DFT results

Formula, System, Theory, Remark, U_eff = E(q+1) + E(q−1) − 2E(q) at q = -1 [eV]
interstitial oxygen near the interface between Si2N2O and Si(001), "1.8 Å into the Si from interface 2, bonded to 2 Si at charge 0, bonded to 2 Si at charge -2", TASK, one site in one model; the same calculation in HSE06 missed its lab check, -3.06